First-principles data

atomic O on Mo3Si(110), Si termination, precovered by 17.0 O per nm², lateral cell area: 1.35 nm² by rev-vdW-DF2 (remark: the surface itself rearranges; the layer rearranges into a lower form than its reference; an adsorbed state may be short-lived; the layer has a lower arrangement that the search missed; the search may have missed a lower arrangement of the layer; may include a further rebuilding of the surface) -> d(O_ads–Si_surf), shortest 1.65 angstrom, d(O_ads–Mo_surf), shortest 2.02 angstrom